Simulation summary

With r2SCAN with spin-orbit coupling, we obtain for InLiPo2 (I-42d) a Rashba coefficient of the conduction edge in r2SCAN of 1.55 eV Å, a share of the conduction edge's spins on one axis in r2SCAN of 50 %, an overall share of the conduction edge's spins on one axis in r2SCAN of 50 % and a valley splitting of the valence edge in r2SCAN of 0.000 meV. Calculations on rubidium gold hydride (RbAuH2) (P63/mmc) with DFT (r2SCAN) yield an energy above competing phases of 40 meV/atom. With DFT (PBEsol), we obtain for lithium scandium oxide (LiSc2O3) (I41/amd) (wavelength: 633, thickness: 10) a redness a* of 13, a yellowness b* of 76, a chroma C* of 77, a share of sunlight that a flat surface absorbs of 42 %, a transmittance of daylight through a film 10 nm thick of 89 % and a width of the hyperbolic range of photon energy of 0.00 eV. With DFT (PBEsol), we obtain for AsPdS (P213) a density of 6.82 g/cm³ and a states at Fermi level of 0.51 per eV per atom. Calculations on strontium indium chloride (SrInCl3) (Cmc21) with r2SCAN+rVV10 yield a density of 3.40 g/cm³, an energy above competing phases of 63 meV/atom and a cohesive energy of 3.81 eV/atom. With DFT (r2SCAN), we obtain for Li2MgO2 (P-3m1) a formation energy of -2.35 eV per atom. Calculations on gallium monosulfide (R-3m) with r2SCAN+rVV10 yield an exfoliation energy of 15.4 meV/Å². Calculations on scandium aluminum silicide (ScAlSi) (Cmcm) with PBEsol, fully quasi-harmonic yield a mean linear thermal expansion at 300 K in the full quasi-harmonic approximation by PBEsol of 11.7 10⁻⁶/K.